In-Ga-O in the amorphous phase (In:Ga at. ratio 1:1), In atom (bonded to 5 O and 1 H; to 5 O without the defect; 2.29 Å from the defect) at interstitial H (charge -1; as H on metal; nearest metals Ga at 1.5 Å, In at 2.3 Å, Ga at 3.2 Å, In at 3.3 Å and Ga at 3.3 Å) by r2SCAN meta-GGA (remark: such values missed their lab check, which had only other elements; a learned potential made the glass; usually not the lowest form at this charge) -> quadrupole coupling C_Q of ¹¹⁵In -289 MHz, field-gradient asymmetry η 0.77
SiH3(NMe2) adsorbed on bare tetragonal W2N(001), of the β-Mo2N type, coverage 0.68 per nm², intact by r2SCAN+rVV10 (remark: partly dissociated, with a bond stretched by over 18%; the surface is metastable, as it has a lower form; at best metastable, as a reacted form is lower in r2SCAN+rVV10) -> shortest bond from adsorbate Si to surface W 2.61 Å, shortest bond from adsorbate N to surface W 2.25 Å, shortest bond from adsorbate Si to surface N 2.03 Å, shortest bond from adsorbate H to surface W 1.85 Å, largest change in Si-H bond length on adsorption 0.301 Å, largest change in Si-N bond length on adsorption 0.268 Å
amorphous La2Si2O7, one H2O molecule, at one cell's bottleneck, in a ring of 2 La, 3 Si and 5 O atoms, centred 1.29 Å from the nearest atom of the undisturbed glass, closest contact H to O 1.82 Å, at the transition state by r2SCAN+rVV10 (remark: a learned potential made the glass; bonds of the glass change; for the intact gas, which may also react with the glass; a lower path may be missing) -> harmonic wavenumber of the guest with the glass held still (7th highest mode) 350 cm-1, harmonic wavenumber of the guest with the glass held still (8th highest mode) 290 cm-1
zircon-type O$_4$SiZr, N$_{\mathrm{O}}$-N$_{\mathrm{O}}$, charge +1, spin 1/2, about C1 symmetry by PBEsol on HSE06 geometries (remark: a lower, rearranged state exists) -> net spin on all the N atoms 0.78 electrons, net spin on all the O atoms 0.13 electrons, net spin on all the Si atoms 0.04 electrons, net spin on all the Zr atoms 0.05 electrons
vitreous La$_2$O$_3$, reaction La-O + HCl → La-Cl + H-O of one molecule with one La-O bond, at one 2.82 Å bond picked as typical, with the attacked La bonded to 6 O, and the leaving O to 5 La at angles of 81°, 85°, 93° and 175° to the bond by r2SCAN+rVV10 (remark: a learned potential made the glass) -> calculated gap of the cell at Γ (before the molecule comes) 3.71 eV
P(ads) on the Si-terminated (10-12) face of NbSi$_2$, 1.0 P atoms/nm², most stable site by BEEF-vdW on rescaled rev-vdW-DF2 geometries (remark: the same calculation in rev-vdW-DF2 missed its lab check on pure metals) -> adsorption energy (P taken from gaseous PH3 minus 3/2 H2, negative if exothermic) -1.38 eV
interstitial hydrogen near the interface between GeO$_2$ and Ge(001), 0.3 Å into the amorphous GeO2 from interface 2, bonded to 1 O at charge +1, bonded to 1 O at charge -1 by HSE06 hybrid DFT (remark: one site in one model; a metastable level; includes a wider rearrangement of the stack; the H stays a proton, with its electrons on the stack's own atoms; this method missed its lab check) -> mass-weighted displacement ΔQ between the charge states (0/-1) 15.9 amu^½ Å
In-Zn-O in the amorphous phase (In:Zn at. ratio 5:1), O atom (bonded to 3 In and 1 Zn at 1.90 to 2.22 Å), defect-free, quenched sample 6 by r2SCAN with semicore states (remark: such values missed their lab check; a learned potential made the glass) -> quadrupole coupling C_Q of ¹⁷O -2.35 MHz
fluorinated monoclinic HfO$_2$(-111) surface (18.3 F/nm²), surface Hf atom (bonded to 3 O and 4 F, and to N of the adsorbate; 2.1 Å below the adsorbate-free surface's top heavy atom) beside intact adsorbed NH3, coverage 0.76 per nm² by r2SCAN ΔSCF on r2SCAN+rVV10 geometries (remark: its lab check passed, but had no case like this; the surface is metastable, as it has a lower form; its calibration, in a metal, may not carry over; a bond of the surface opens; less sure for a transition metal in a compound) -> core-level Hf 4f7/2 binding energy (from the vacuum level of the adsorbate-free surface, calibrated to one measured line) 24.83 eV
HfO$_2$:Be (3.12 cat%) in the monoclinic P21/c phase with compensating V_O on 1.56% of sites, clamped to the polar phase's (001) plane at -2% biaxial strain, in its own lowest orientation, one quasi-random Hf31BeO63 cell by HSE06 on r2SCAN+rVV10 geometries (remark: not checked against measurements) -> highest filled level relative to the polar Pca21 film's (aligned at the anions) 0.06 eV, lowest empty level relative to the polar Pca21 film's (aligned at the anions) 0.03 eV
RuOF$_4$ adsorbed on F-precovered Ru(0001) with 11.8 F atoms per nm², 1.02 nm² cell by r2SCAN+rVV10//rev-vdW-DF2 (remark: the same calculation in rev-vdW-DF2 missed its lab check on clean surfaces) -> adsorption energy (negative if bound) -0.35 eV
gaseous SiMe3(NEt2), name: (diethylamino)trimethylsilane by binary-encounter-Bethe (BEB) theory on G0W0 levels//ωB97X-D3(BJ) (remark: not checked against measurements) -> electron energy at the peak of the ionization cross section 71 eV
hydroxylated (101) face of α-cristobalite SiO$_2$ with 4.9 OH nm⁻² present as single silanols, band of the O-H stretch of hydrogen-bonded OH bonded to Si (one mode per cell) at the reacting site before the step Hf-O-H* + Ti(OMe)4 → Hf-O-Ti(OMe)3* + MeOH (earlier: HfCl4 binds at O-H and loses Cl as HCl, then H2O replaces the grafted group's Cl with OH, releasing HCl (three times)), 1.6 nm² cell by DFT (PBEsol) (remark: not checked against measurements) -> infrared intensity (per cell, field normal to the surface) 290 km/mol
hydroxylated α-Al2O3(0001), with 15.3 bridging OH per nm², Si atom (in SiH; bonded to H, and to 3 O of the surface) of the adsorbed product of the step O-H* + (O)2SiHCl* → (O)3SiH* + HCl (earlier: SiHCl3 binds at O-H and loses Cl as HCl, then the grafted group loses Cl as HCl to another O-H), coverage 0.73 per nm² by HSE06 ΔSCF on r2SCAN+rVV10 geometries (remark: not checked against measurements; the product may have lower forms) -> core-level Si 2p3/2 binding-energy shift (relative to Si bonded to H and 3 Cl in gaseous SiHCl3) -3.86 eV
reaction Pt(MeCp)* + O* → Pt* + cyclo[C(CH3)(O)CHCHCHCH]* on Pt(111) by optB88-vdW//rev-vdW-DF2 (remark: this method puts whole depositions too far uphill) -> reaction energy (each species adsorbed separately) 0.39 eV
H-passivated 2×1 Si(100) surface with each dimer atom capped by a single H, one impact of a neutral 25 eV Ar atom, incident along the normal, on a line that passes 0.35 Å from H 1.4 Å above the top and 0.28 Å from Si at the top, slab at 0 K, depths below the host's highest atom, negative above it by r2SCAN molecular dynamics (remark: one trajectory, not a mean) -> gain in potential energy (at 518.5 fs) 12.61 eV
hydroxylated β-Ga$_2$O$_3$(010) with 5.8 terminal and 5.8 bridging OH/nm², reaction O-SnI3* + H2O → O-SnI2(OH)* + HI (co-reactant's ligand exchange; following O-H* + SnI4 → O-SnI3* + HI; the grafted Sn is bonded to one O and two OH of the surface), 1.37 nm² cell by r2SCAN+rVV10 -> length of the new Sn-O bond in the product 2.13 Å
first intermediate of hydrolysis of the Si-O bond of the SiO$_2$ cluster model Si(OH)F$_2$-OSiH$_3$ in water, 4 further explicit waters, in pure water, associative path; at this point: adduct by ωB97M-V/SMD//B3LYP-D4 -> Si-O Wiberg bond order (bond to the leaving group) 0.69, intrinsic atomic orbital charge on the central Si 1.98 e, intrinsic atomic orbital charge on the leaving O -1.03 e
RuTi (space group Pm-3m), silver diffusion by exchange with a vacancy, on Ru's site, paired with a vacancy of Ru by r2SCAN meta-GGA (remark: not checked against measurements) -> solute-vacancy binding energy (positive if they attract) 0.10 eV
α-In$_2$Se$_3$-prototype monolayer GaInS$_2$Se (top to bottom S-In-Se-Ga-S), the polar form is the one with its fourfold metal below, uniform polarization reversal at fixed lattice, starting with the fourfold metal below and sixfold above, s is the path length over all atoms by r2SCAN+rVV10 (remark: not checked against measurements) -> electrostatic potential step at s = 0.34 Å (vacuum above minus below) -1.55 V, electrostatic potential step at s = 0.68 Å (vacuum above minus below) -1.48 V, electrostatic potential step at s = 1.02 Å (vacuum above minus below) -1.36 V, electrostatic potential step at s = 1.36 Å (vacuum above minus below) -1.21 V, electrostatic potential step at s = 1.71 Å (vacuum above minus below) -0.99 V, electrostatic potential step at s = 2.04 Å (vacuum above minus below) -0.72 V
a (111) superlattice of rock-salt MgO and CaO, 2 and 2 cation planes in turn, stress-free, space group R-3m, pseudocubic axes a ≤ b ≤ c by DFT-LDA (remark: the same calculation in r2SCAN+rVV10 missed its lab check) -> soft-mode frequency along a 310 cm-1, soft-mode frequency along b 310 cm-1, soft-mode frequency along c 310 cm-1, soft-mode share of the ionic permittivity along a 0.24, soft-mode share of the ionic permittivity along b 0.24, soft-mode share of the ionic permittivity along c 0.24
reaction CpIn(g) + PH$_3$(g) → In(PH$_2$)(g) + C5H6(g) by ωB97X-D3(BJ) -> In-P distance (new bond in the first product) 2.57 Å, In-P Mayer bond order (new bond in the first product) 0.94, Hirshfeld charge on the In in the first product 0.27 e, H-C distance (new bond in the second product) 1.11 Å, H-C Mayer bond order (new bond in the second product) 0.92
NTa$_2$ (space group P-31m), Cd$_{\mathrm{N}}$, the lowest of the inequivalent sites, rich limits set by the pure elements or spontaneous vacancies, ignoring other compounds by PBEsol on r2SCAN geometries (remark: not checked against measurements) -> solution energy (Ta-rich, Cd from bulk Cd) 7.30 eV, solution energy (N-rich, Cd from bulk Cd) 10.47 eV
AlSb (space group F-43m), primary knock-on antimony atom, bonded to 4 Al, 144-atom cell at 0 K, kicked along [1 0.08 0.09], 55° from pointing at a bonded neighbour, on a line that passes 1.6 Å from the Al atom 4.9 Å ahead, one trajectory after a recoil of 14.3 eV by r2SCAN meta-GGA (remark: not checked against measurements) -> potential energy over the perfect crystal's (at the trajectory's highest frame) 11.75 eV